[PBEsol] double perovskite LiSr2ReO6 (#87), (100) surface plane, film 8.3 angstroms in thickness: ionization potential = 5.4 eV
[LDA] WMo (#65), (010) surface plane, film 6.7 angstroms in thickness: work function φ = 5.0 eV
[RPBE] SiC (Imm2), neutral C interstitial, under -3% of biaxial strain in the (110) plane, 32-atom cell (remark: doubtful: the moment doesn't fit the electron count, so bands are partly filled on this k-mesh): total spin moment per cell = 1.499 Bohr magnetons, highest spin magnetic moment among all atomic sites = 0.168 Bohr magnetons
[HSE06] InGaZnO4 (#160), (11-20) surface plane, film 4.9 angstroms in thickness: calculated min. direct gap = 2.727 eV [lab value: bulk InGaZnO4 (R-3m): band gap 3.5 eV (single crystal)]
[LDA] In2SeS (#8), sheet, 2-layer-thick film (remark: doubtful): electron affinity = 5.1 eV
[PET-MAD-S 1.6 (machine-learned potential)] Nb2W2Mo (C2/m): G_VRH = 73.64 GPa, Young's modulus (Voigt–Reuss–Hill average) = 193.2 GPa
[r2SCAN+rVV10] beta-ZrI2, sheet, 2-layer-thick film (remark: doubtful: the result may have an error that comes from the set-up or the analysis): ionization potential = 4.2 eV
[r2SCAN] ScInAl2O6 (P-3m1), Ge substituting for Al, 1 in 6 (remark: doubtful: it includes the strain energy of another functional's geometry): ΔE_sub = 6.0 eV
[PBEsol] CsGeBr2I (#6), neutral Br on the I site, 30-atom supercell, referenced to the pure elements: defect formation energy = -0.4 eV
[PBEsol] RuCuAl2 (#67), (110) surface plane, film 4.3 angstroms in thickness: calculated E_gap = 0.0 eV
[r2SCAN] FeSi-type PtAl, Ga-for-Al substitution, 12.5% Ga doping: electronic density of states near the Fermi level (within about 0.4 eV) = 0.163 states/eV per atom
[r2SCAN] Hf3SnSe2S6, neutral Se monovacancy in a sheet, 36-atom host supercell: thickness d from the bottommost to the topmost atom = 3.482 Å, average outward breathing displacement of the defect's nearest neighbours = 0.187 Å, largest displacement of a host atom = 0.473 Å
[r2SCAN] Sn5Si3 (#215): E_f = 0.1 eV per atom
[PBEsol] Mn3Se2Te (#164): highest spin magnetic moment among all atomic sites = 3.985 Bohr magnetons
[PBEsol] HfCoNiSi2 (#12), (010) surface plane, film 5.5 angstroms in thickness: electronic density of states near the Fermi level (within about 0.2 eV) = 0.917 states/eV per atom
[PBE0] Hg2SeTe (#156): calculated maximum gap around the Fermi energy = 0.925 eV, calculated HOMO-LUMO gap = 0.925 eV
[AM05] AgTaS3 (#63), P-for-S substitution (4-fold site), 1 out of 18: electronic density of states near the Fermi level (within about 0.4 eV) = 0.149 states/eV per atom
[PET-MAD-S 1.6 (machine-learned potential)] PdPt3Ge2Si2 (#6): V/N = 16 Å³ per atom
[LDA] Zn2Al5 (#12): electronic density of states near the Fermi level (within about 0.4 eV) = 0.352 states/eV per atom
[PBEsol] NiAl (P213), (110) surface, 9.8 Å film (remark: doubtful: it includes the strain energy of another functional's geometry): E_surf = 2.5 J/m²
[HSE06] AsP, sheet: electron affinity = 3.7 eV
[r2SCAN+rVV10] Y2ScGaN4 (#160), (11-20) surface plane, film 6.6 angstroms in thickness: E_surf = 2.1 J/m²
[AM05] Ga2AlInO6 (#8): V/N = 11 Å³ per atom
[PBE] HfZrO4 (#4), (100) surface plane, film 5.1 angstroms in thickness: E_surf = 1.4 J/m²